DFT results

According to SevenNet-0 (machine-learned potential), rhombohedral NiAl in #166 has a formation energy of -0.44 eV/atom. When NiAl (Pm-3m) is measured, the formation enthalpy is -28.1 kcal/mol, or -0.609 eV/atom (298 K).

According to r²SCAN+SOC, SrLaRu2Si2 in P4mm has a formation energy of -0.73 eV/atom.

At the PBEsol level, tetragonal Nb₈Ta in #139 shows a density of states within about 0.2 eV of the Fermi level of 1.462 states/eV per atom.

According to r2SCAN, rhombohedral SrTiH₄ in #166 (6 GPa) has a lattice constant a of 3.415 Å, a lattice constant c of 17.69 Å, a density of 3.890 g/cm³, a mean distance to the nearest neighbour of 1.966 Å, a shortest distance from H to its first shell of neighbours of 1.828 Å and a longest distance from H to its first shell of neighbours of 2.497 Å.

According to r2SCAN, monoclinic LaRuPbSi in #11 (+1% axial strain in the [010] direction) has a calculated band gap of 0.00 eV.

According to PET-OMat-S+D3(BJ) (machine-learned potential), tetragonal O in #136 (2 GPa) has a volume of 15.1 Å³/atom.

At the PET-MAD-S 1.6 (machine-learned potential) level, Pt2Zn4GaSi in P-6 shows a shear modulus (Hill average) of 47.72 GPa, a Young's modulus (Hill average) of 127.0 GPa, a highest zone-centre vibration of the computed cell of 379.3 cm⁻¹, an energy relative to the P-6m2 order of -13.80 meV/atom, a Poisson's ratio (Hill average) of 0.331 and a longitudinal speed of sound in a polycrystal of 4.310 km/s.

At the HSE06 level, tetragonal Y₃Ru₂In in #123 (+2% uniaxial deformation along [100], cell otherwise fixed) shows a density of states within about 0.2 eV of the Fermi level of 0.417 states/eV per atom, an energy relative to the unstrained cell of 4.518 meV/atom and a uniaxial stress, positive in tension of 3.414 GPa.

At the rev-vdW-DF2 level, SnSi2O6 in C222 (+2.4% biaxial strain in the (001) plane, other dimensions held) (remark: doubtful) shows a hole mass (harmonic mean over directions) of 3.438 m_e.

According to r2SCAN, monoclinic InTaP₂O₈ in #12 (remark: doubtful) has a hole mass (harmonic mean over directions) of 2.718 m_e.

According to PBEsol, KAuPSe3 in C2/m has a volume of 26.2 Å³/atom.

At the vdW-DF3-opt1 level, orthorhombic C₁₄H₉I in #62 (remark: doubtful) shows a mean electron effective mass of 1.82 m_e.

At the MS-B86bl level, tetragonal Sc₂TiZnN in #123 (-4.5% uniaxial deformation along [001], cell otherwise fixed) shows a density of states within about 0.2 eV of the Fermi level of 0.558 states/eV per atom, an energy relative to the unstrained cell of 33.71 meV/atom and a uniaxial stress, positive in tension of -15.10 GPa.

At the r2SCAN level, rhombohedral Pt₃CuGe₆ in #166 (+1% axial strain in the [0001] direction) shows a lattice constant a of 4.065 Å, a lattice constant c of 36.89 Å, a density of 10.23 g/cm³, a mean distance to the nearest neighbour of 2.563 Å, a shortest distance from Pt to its first shell of neighbours of 2.518 Å and a longest distance from Pt to its first shell of neighbours of 2.690 Å.

At the WC level, monoclinic Ga₂ScAlO₆ in #12 shows a formation energy of -2.55 eV/atom.

At the PET-MAD-S 1.6 (machine-learned potential) level, orthorhombic Y₅ZrZn₆ in #71 shows a lowest optical phonon at the zone centre (negative if imaginary) of 51.25 cm⁻¹.

According to HSE06, rhombohedral EuNiCu₂ in #160 has a density of states within about 0.2 eV of the Fermi level of 0.299 states/eV per atom, a spin polarisation near the Fermi level of 10.88 % and a largest spin moment on one atom of 6.714 μB.

According to HSE06, monoclinic Y₂GaAlN₄ in #12 has a calculated smallest direct gap of 2.777 eV.

At the HLE17 level, tetragonal FeIr₃Ga₂ in #123 shows a calculated band gap of 0.00 eV.

According to HSE06, tetragonal PrScSb in #139 has a calculated band gap of 0.00 eV.

According to r²SCAN+rVV10, C8H7ClO2Ru in P-1 (remark: doubtful) has a hole mass (harmonic mean over directions) of 7.358 m_e.

At the PBEsol level, orthorhombic Sr₄Ag₃Sn in #25 shows a density of states within about 0.2 eV of the Fermi level of 0.688 states/eV per atom.

At the LDA level, monoclinic Sn₃Bi₆Te₁₁Se in #8 (remark: doubtful: it includes the strain energy of another functional's geometry) shows a formation energy of -0.24 eV/atom.

At the rev-vdW-DF2 level, monoclinic CrMn₂Cl₆ in #12 shows a volume of 22.3 Å³/atom.